Mg6CoMnO8 (#123) was studied in r²SCAN+U (remark: without LO-TO splitting), where its maximum zone-center phonon frequency (no LO-TO splitting) equals 615 cm⁻¹.
Within DFT (r2SCAN), AgCuCdSiS4 (#82) (remark: without LO-TO splitting) is found to have a maximum zone-center phonon frequency (no LO-TO splitting) of 497 cm⁻¹.
double perovskite Ca2ScOsO6 was studied in DFT (r2SCAN) (remark: without LO-TO splitting), where its maximum zone-center phonon frequency (no LO-TO splitting) equals 789 cm⁻¹.
Within DFT (r2SCAN), La4S7 (I-42m) (remark: has imaginary modes; without LO-TO splitting) is found to have a maximum zone-center phonon frequency (no LO-TO splitting) of 275 cm⁻¹.
Within r²SCAN+U, SrNiCo2F8 (#10) (remark: has imaginary modes; without LO-TO splitting) is found to have a maximum zone-center phonon frequency (no LO-TO splitting) of 501 cm⁻¹.
RbMnCl3·2H2O (P-1) was studied in r²SCAN+U (remark: has imaginary modes; without LO-TO splitting), where its maximum zone-center phonon frequency (no LO-TO splitting) equals 3636 cm⁻¹.
Within DFT (r2SCAN), Sr5W3O14 (#9) (remark: without LO-TO splitting) is found to have a maximum zone-center phonon frequency (no LO-TO splitting) of 954 cm⁻¹.
Within r²SCAN+rVV10, Cs2ZnBr4 (#62) (remark: without LO-TO splitting) is found to have a maximum zone-center phonon frequency (no LO-TO splitting) of 231 cm⁻¹.